According to r²SCAN with HSE06 band edges, Pt2Si on AlGaN2(10-10) (remark: this method failed its lab check) has an electron barrier of 1.12 eV and a hole barrier of 3.06 eV. According to r²SCAN+rVV10, a TeO2/WSe2 van der Waals heterostructure has a binding energy of 16.28 meV/Å², a spacing of 3.148 Å and an interface dipole of -0.049 eV. At the HSE06 level, a cubic ZnS(100)/tetragonal ZnSiAs2(100) stack, lattice match 3 (remark: not checked against measurements) shows a valence offset (film less substrate) of -1.10 eV and a conduction offset (film less substrate) of 0.62 eV. According to r²SCAN+rVV10, a film of cubic AuZn(100) on orthorhombic SiB3(100) (remark: this method failed a lab check: work of separation) has a work of separation of 2.82 J/m². At the r2SCAN level, SiN0.52O1.22/Si (remark: a learned potential made the glass; this method failed its lab check) shows an insulator density of 2.412 g/cm³ and an insulator's optical permittivity of 2.592. According to r²SCAN+rVV10, P63/mmc Hf(0001) on C2/c SrGa4O7(100) has a shortest distance across of 2.08 Å and an interface dipole of -0.10 eV. At the r²SCAN+rVV10 level, a film of tetragonal MoSi2(110) on orthorhombic AgCuS(001) (remark: this method failed a lab check: work of separation) shows a work of separation of 2.12 J/m². At the a dielectric-dependent hybrid + spin-orbit coupling level, β-Ga2O3/β-Al0.25In0.25Ga1.5O3 on β-Al0.25In0.25Ga1.5O3(−201) shows an electron barrier from the first layer into the second of 0.134 eV, a calculated first layer's gap of 4.891 eV and a calculated second layer's gap of 4.949 eV.